Simulation summary

high-Σ asymmetric grain boundary in fcc Ir (Σ75, 52.2°, planes (3 -4 0)/(2 -11 10)) with interstitial C, MLFF-screened site, rank 51 out of 160 counting from the most stable, areal solute concentration 0.9 atoms/nm² | r2SCAN meta-GGA (remark: not checked against measurements) | ΔE<sub>seg</sub> (reference: solute at its most stable site in bulk Ir, negative = favourable) -1.11 eV